Simulation summary

r²SCAN gives Si on the Ta site at the (101̄2) twin boundary in WC-type TaN (areal solute density 1/0.69 nm⁻²) (remark: not checked against measurements) a solute segregation energy to the energetically preferred site from a substitutional site in bulk TaN (negative if bound) of -1.99 eV.